a shorted capacitor of wurtzite Al0.86B0.14N (0001) between N-ended TaN(111) electrodes, 8 cation planes thick, ordered alloy with zigzag chains of the rarer cation, rock-salt TaN strained to fit the film, single domain, at the interface that the polarization points away from / r2SCAN+rVV10 (remark: not checked against measurements; an electrode reconstructed; an interface reacted) / areal density of contacts from the film's N to the electrode's Ta 10.8 per nm² / shortest length of contacts from the film's N to the electrode's Ta 1.97 Å / mean length of contacts from the film's N to the electrode's Ta 2.22 Å / areal density of contacts from the film's B to the electrode's Ta 1.8 per nm² / shortest length of contacts from the film's B to the electrode's Ta 2.56 Å / mean length of contacts from the film's B to the electrode's Ta 2.56 Å